Relaxed structures from a DFT study of these cases, among others:
- the reaction OH(surface) + HF(g) → F(surface) + H2O(g) on amorphous HfO2 with 6.7 OH per nm², after replacing 0.8 OH per nm² by F
- the reaction OH(surface) + 1/2 F2(g) → F(surface) + 1/2 O2(g) + 1/2 H2(g) on amorphous HfO2 with 6.7 OH per nm², after replacing 0.8 OH per nm² by F
- the reaction OH(surface) + HF(g) → F(surface) + H2O(g) on amorphous HfO2 with 6.7 OH per nm², after replacing 1.7 OH per nm² by F
- the reaction OH(surface) + 1/2 F2(g) → F(surface) + 1/2 O2(g) + 1/2 H2(g) on amorphous HfO2 with 6.7 OH per nm², after replacing 1.7 OH per nm² by F
- the reaction OH(surface) + HF(g) → F(surface) + H2O(g) on amorphous HfO2 with 6.7 OH per nm², after replacing 3.3 OH per nm² by F
- the reaction OH(surface) + 1/2 F2(g) → F(surface) + 1/2 O2(g) + 1/2 H2(g) on amorphous HfO2 with 6.7 OH per nm², after replacing 3.3 OH per nm² by F
- the removal of one surface atom as HfF4(g) on amorphous HfO2 with 6.7 OH per nm², after replacing 3.3 OH per nm² by F
- the reaction OH(surface) + HF(g) → F(surface) + H2O(g) on amorphous HfO2 with 6.7 OH per nm², after replacing 5.0 OH per nm² by F

They can include metastable forms and reference structures, such as a clean host or a free molecule. Learned potentials proposed many of the starting structures, and made any amorphous part.

The surface at one coverage (FH13Hf28O62), relaxed in r2SCAN+rVV10 with the first 49 atoms held:
104
Lattice="11.0452 0 0 -0.3012 10.8186 0 0 0 32" pbc="T T F"
H 3.936 6.808 2
O 4.147 7.473 2.655
H 0.503 1.544 3.021
H 2.618 3.776 3.005
O 1.034 0.885 3.479
O 1.971 3.436 3.627
H 6.892 8.544 3.691
O 1.544 9.102 3.87
O 9.528 8.735 4.066
Hf 3.057 7.979 4.209
H 4.377 10.627 4.22
O 2.018 6.307 4.3
O 4.565 9.685 4.311
O 6.901 8.257 4.61
Hf -0.088 9.996 4.559
O 10.165 4.413 4.75
Hf 2.333 1.742 4.914
O 4.261 1.958 4.916
Hf 1.026 4.792 4.981
H 6.879 6.044 4.958
O 9.872 0.572 5.287
O 6.962 5.309 5.578
O 7.571 2.533 5.751
Hf 8.725 8.243 5.782
O 1.72 0.124 5.932
Hf 5.617 9.168 6.042
O 1.548 3.061 6.13
Hf 8.717 4.309 6.109
O 3.958 7.954 6.117
Hf 5.618 2.347 6.356
O 9.403 6.454 6.389
O 10.53 9.066 6.431
O 5.564 0.263 6.567
Hf 8.797 1.012 6.78
O 7.66 9.826 6.836
O 0.983 5.385 6.872
O 5.046 4.194 6.951
O 6.887 7.56 6.973
O 9.74 2.813 7.215
Hf 6.206 5.764 7.69
O 1.466 8.172 7.661
Hf 0.733 10.249 7.7
Hf -0.152 6.857 7.828
Hf 0.517 3.438 7.92
O 7.726 4.499 7.956
O 4.279 2.079 8.061
O 6.846 1.814 8.203
Hf 3.387 7.977 8.179
O 5.192 9.052 8.168
O 9.954 0.162 8.264
O 0.975 1.477 8.335
O 4.173 6.113 8.328
Hf 5.155 0.301 8.635
O 10.299 5.037 8.596
O 2.795 10.178 8.55
Hf 7.385 8.697 8.744
Hf 4.027 4.006 8.769
O 9.409 8.091 8.791
O 2.09 3.861 9.158
O 6.735 6.886 9.468
O 6.691 10.458 9.489
Hf 7.481 3.125 9.611
O 5.773 4.246 9.613
O 0.452 9.903 9.728
O 0.396 6.87 9.915
Hf 10.788 1.061 9.99
O -0.074 3.152 10.233
O 3.026 8.108 10.243
O 8.86 1.725 10.259
O 4.433 0.154 10.531
Hf 10.228 5.153 10.581
O 8.282 4.702 10.801
Hf 10.159 8.595 10.751
O 7.944 8.763 10.833
Hf 2.251 10.084 10.758
H 5.797 4.886 10.919
O 3.203 5.192 11.001
Hf 7.915 0.128 11.141
O 1.575 1.223 11.065
O 6.564 1.864 11.091
Hf 1.859 3.32 11.159
O 3.901 2.853 11.299
Hf 7.427 6.695 11.377
Hf 1.933 6.801 11.369
O 9.631 10.519 11.393
O 9.467 6.838 11.617
O 0.752 5.05 11.817
O 5.877 5.327 11.842
O 0.998 8.614 11.859
Hf 4.936 1.321 12.095
O 3.116 10.677 12.707
O 6.249 10.698 12.709
Hf 4.189 4.653 12.777
O 6.674 7.66 12.965
H 6.162 9.773 13.007
O 2.351 3.589 13.241
O 2.987 6.451 13.159
H 2.52 10.728 13.459
O 5.055 2.807 13.596
H 1.678 4.16 13.629
H 6.163 7.151 13.606
H 3.138 6.927 13.977
H 5.537 2.939 14.415
F 4.947 5.371 14.452

The surface at one coverage (F2H12Hf28O61), relaxed in r2SCAN+rVV10 with the first 49 atoms held:
103
Lattice="11.0452 0 0 -0.3012 10.8186 0 0 0 32" pbc="T T F"
H 3.936 6.808 2
O 4.147 7.473 2.655
H 0.503 1.544 3.021
H 2.618 3.776 3.005
O 1.034 0.885 3.479
O 1.971 3.436 3.627
H 6.892 8.544 3.691
O 1.544 9.102 3.87
O 9.528 8.735 4.066
Hf 3.057 7.979 4.209
H 4.377 10.627 4.22
O 2.018 6.307 4.3
O 4.565 9.685 4.311
O 6.901 8.257 4.61
Hf -0.088 9.996 4.559
O 10.165 4.413 4.75
Hf 2.333 1.742 4.914
O 4.261 1.958 4.916
Hf 1.026 4.792 4.981
H 6.879 6.044 4.958
O 9.872 0.572 5.287
O 6.962 5.309 5.578
O 7.571 2.533 5.751
Hf 8.725 8.243 5.782
O 1.72 0.124 5.932
Hf 5.617 9.168 6.042
O 1.548 3.061 6.13
Hf 8.717 4.309 6.109
O 3.958 7.954 6.117
Hf 5.618 2.347 6.356
O 9.403 6.454 6.389
O 10.53 9.066 6.431
O 5.564 0.263 6.567
Hf 8.797 1.012 6.78
O 7.66 9.826 6.836
O 0.983 5.385 6.872
O 5.046 4.194 6.951
O 6.887 7.56 6.973
O 9.74 2.813 7.215
Hf 6.206 5.764 7.69
O 1.466 8.172 7.661
Hf 0.733 10.249 7.7
Hf -0.152 6.857 7.828
Hf 0.517 3.438 7.92
O 7.726 4.499 7.956
O 4.279 2.079 8.061
O 6.846 1.814 8.203
Hf 3.387 7.977 8.179
O 5.192 9.052 8.168
O 9.95 0.163 8.267
O 0.973 1.476 8.334
O 4.178 6.115 8.332
O 2.793 10.178 8.548
Hf 5.153 0.3 8.636
O 10.297 5.037 8.595
Hf 7.388 8.7 8.742
Hf 4.031 4.005 8.778
O 9.41 8.092 8.79
O 2.09 3.865 9.15
O 6.747 6.882 9.471
O 6.692 10.46 9.486
Hf 7.477 3.126 9.609
O 5.777 4.258 9.623
O 0.449 9.903 9.726
O 0.395 6.869 9.916
Hf 10.788 1.063 9.99
O -0.073 3.154 10.23
O 3.024 8.108 10.242
O 8.86 1.73 10.265
O 4.437 0.135 10.532
Hf 10.233 5.154 10.58
Hf 10.161 8.597 10.749
O 8.281 4.708 10.805
O 7.941 8.764 10.828
Hf 2.248 10.083 10.76
H 5.781 4.904 10.949
O 3.192 5.19 11.002
Hf 7.914 0.132 11.138
O 1.576 1.223 11.06
O 6.555 1.859 11.071
Hf 1.859 3.326 11.152
O 3.901 2.857 11.273
Hf 7.438 6.677 11.368
Hf 1.938 6.8 11.375
O 9.629 10.52 11.391
O 9.466 6.838 11.614
O 0.75 5.051 11.821
O 5.865 5.354 11.867
O 0.994 8.619 11.856
Hf 4.925 1.331 12.082
O 3.116 10.683 12.706
O 6.254 10.735 12.721
Hf 4.181 4.649 12.8
F 6.787 7.605 12.957
O 3.013 6.472 13.146
H 6.139 9.847 13.09
O 2.351 3.566 13.229
H 2.523 10.737 13.461
O 5.068 2.795 13.576
H 1.682 4.117 13.651
H 3.16 6.913 13.986
H 5.446 2.929 14.448
F 4.72 5.197 14.594

The surface at one coverage (F4H10Hf28O59), relaxed in r2SCAN+rVV10 with the first 49 atoms held:
101
Lattice="11.0452 0 0 -0.3012 10.8186 0 0 0 32" pbc="T T F"
H 3.936 6.808 2
O 4.147 7.473 2.655
H 0.503 1.544 3.021
H 2.618 3.776 3.005
O 1.034 0.885 3.479
O 1.971 3.436 3.627
H 6.892 8.544 3.691
O 1.544 9.102 3.87
O 9.528 8.735 4.066
Hf 3.057 7.979 4.209
H 4.377 10.627 4.22
O 2.018 6.307 4.3
O 4.565 9.685 4.311
O 6.901 8.257 4.61
Hf -0.088 9.996 4.559
O 10.165 4.413 4.75
Hf 2.333 1.742 4.914
O 4.261 1.958 4.916
Hf 1.026 4.792 4.981
H 6.879 6.044 4.958
O 9.872 0.572 5.287
O 6.962 5.309 5.578
O 7.571 2.533 5.751
Hf 8.725 8.243 5.782
O 1.72 0.124 5.932
Hf 5.617 9.168 6.042
O 1.548 3.061 6.13
Hf 8.717 4.309 6.109
O 3.958 7.954 6.117
Hf 5.618 2.347 6.356
O 9.403 6.454 6.389
O 10.53 9.066 6.431
O 5.564 0.263 6.567
Hf 8.797 1.012 6.78
O 7.66 9.826 6.836
O 0.983 5.385 6.872
O 5.046 4.194 6.951
O 6.887 7.56 6.973
O 9.74 2.813 7.215
Hf 6.206 5.764 7.69
O 1.466 8.172 7.661
Hf 0.733 10.249 7.7
Hf -0.152 6.857 7.828
Hf 0.517 3.438 7.92
O 7.726 4.499 7.956
O 4.279 2.079 8.061
O 6.846 1.814 8.203
Hf 3.387 7.977 8.179
O 5.192 9.052 8.168
O 10.045 0.161 8.225
O 1.051 1.481 8.366
O 4.195 6.133 8.389
O 2.847 10.209 8.528
Hf 5.154 0.316 8.637
O 10.291 5.028 8.618
O 9.348 8.109 8.715
Hf 7.337 8.749 8.749
Hf 4.113 3.967 8.908
O 2.134 4.045 9.127
O 6.682 6.947 9.405
Hf 7.567 3.064 9.532
O 6.646 10.527 9.476
O 5.963 4.493 9.753
O 0.465 9.849 9.796
Hf 10.853 1.034 10.014
O 0.3 6.905 9.956
O 8.932 1.666 10.126
O 0.018 3.128 10.207
O 2.843 8.137 10.211
O 4.471 0.229 10.64
Hf 10.238 5.129 10.606
Hf 2.333 10.233 10.63
O 3.928 2.858 10.694
Hf 9.915 8.534 10.699
O 7.899 8.938 10.785
O 6.658 1.965 10.981
O 8.394 4.323 10.953
Hf 7.122 5.924 11.027
Hf 7.938 0.171 11.135
O 1.677 1.25 11.107
Hf 1.954 3.371 11.123
O 3.234 5.302 11.225
O 9.042 6.696 11.279
Hf 1.885 6.812 11.396
O 9.658 10.538 11.424
O 0.775 5.037 11.796
Hf 4.982 1.692 11.978
O 0.31 8.078 12.221
O 5.87 6.082 12.474
F 2.412 9.573 12.473
O 6.572 0.226 12.71
H 0.568 8.729 12.882
F 5.445 3.449 13.032
O 2.76 3.506 13.091
Hf 4.22 5.16 13.058
O 2.897 6.841 13.21
H 6.033 10.36 13.342
F 4.011 1.081 13.566
H 2.856 2.762 13.701
H 2.851 7.431 13.966
F 4.247 5.31 14.972

The surface at one coverage (F6H8Hf28O57), relaxed in r2SCAN+rVV10 with the first 49 atoms held:
99
Lattice="11.0452 0 0 -0.3012 10.8186 0 0 0 32" pbc="T T F"
H 3.936 6.808 2
O 4.147 7.473 2.655
H 0.503 1.544 3.021
H 2.618 3.776 3.005
O 1.034 0.885 3.479
O 1.971 3.436 3.627
H 6.892 8.544 3.691
O 1.544 9.102 3.87
O 9.528 8.735 4.066
Hf 3.057 7.979 4.209
H 4.377 10.627 4.22
O 2.018 6.307 4.3
O 4.565 9.685 4.311
O 6.901 8.257 4.61
Hf -0.088 9.996 4.559
O 10.165 4.413 4.75
Hf 2.333 1.742 4.914
O 4.261 1.958 4.916
Hf 1.026 4.792 4.981
H 6.879 6.044 4.958
O 9.872 0.572 5.287
O 6.962 5.309 5.578
O 7.571 2.533 5.751
Hf 8.725 8.243 5.782
O 1.72 0.124 5.932
Hf 5.617 9.168 6.042
O 1.548 3.061 6.13
Hf 8.717 4.309 6.109
O 3.958 7.954 6.117
Hf 5.618 2.347 6.356
O 9.403 6.454 6.389
O 10.53 9.066 6.431
O 5.564 0.263 6.567
Hf 8.797 1.012 6.78
O 7.66 9.826 6.836
O 0.983 5.385 6.872
O 5.046 4.194 6.951
O 6.887 7.56 6.973
O 9.74 2.813 7.215
Hf 6.206 5.764 7.69
O 1.466 8.172 7.661
Hf 0.733 10.249 7.7
Hf -0.152 6.857 7.828
Hf 0.517 3.438 7.92
O 7.726 4.499 7.956
O 4.279 2.079 8.061
O 6.846 1.814 8.203
Hf 3.387 7.977 8.179
O 5.192 9.052 8.168
O 10.048 0.162 8.229
O 1.046 1.486 8.364
O 4.197 6.12 8.376
O 2.828 10.218 8.544
Hf 5.168 0.319 8.634
O 10.304 5.036 8.629
O 9.338 8.113 8.722
Hf 7.33 8.747 8.75
Hf 4.118 3.97 8.905
O 2.138 4.04 9.134
O 6.668 6.946 9.408
Hf 7.57 3.061 9.536
O 6.656 10.532 9.468
O 5.96 4.489 9.75
O 0.468 9.84 9.813
Hf 10.857 1.036 10.022
O 0.302 6.939 9.964
O 8.934 1.674 10.136
O 0.017 3.14 10.219
O 2.877 8.111 10.166
O 4.48 0.227 10.611
Hf 10.241 5.159 10.62
Hf 2.337 10.248 10.626
Hf 9.89 8.53 10.702
O 3.922 2.913 10.754
O 7.879 8.94 10.791
O 6.632 1.959 10.964
O 8.392 4.323 10.951
Hf 7.102 5.906 11.022
Hf 7.934 0.177 11.137
O 1.688 1.257 11.086
Hf 1.932 3.423 11.112
O 3.191 5.395 11.239
O 9.001 6.696 11.256
O 9.648 10.536 11.411
Hf 1.884 6.935 11.471
O 0.772 5.074 11.811
Hf 4.962 1.671 11.991
F 0.086 7.919 12.269
F 2.179 9.143 12.281
O 5.848 6.016 12.482
O 6.587 0.259 12.733
F 2.721 3.532 13.056
Hf 4.191 5.144 13.066
F 5.311 3.354 13.159
F 3.859 0.685 13.254
O 2.837 6.757 13.318
H 6.051 10.394 13.367
H 2.75 7.277 14.121
F 4.264 5.291 14.976
